Simulation summary

Hf3ZrBi4 (Pmmn) was studied in r²SCAN+rVV10, where its density of states at the Fermi energy equals 0.58 per eV per atom. Y3Rh7P2 (Cmmm) was studied in r2SCAN, where its density of states at the Fermi energy equals 0.53 per eV per atom.